Computed values

Within hybrid DFT (HSE06), a (001) slab of Fe4Zn3 (~10 Å slab cut parallel to {100} of the cubic parent structure, with In occupying the outermost Zn sites) is found to have a calculated band gap of 0.0 eV.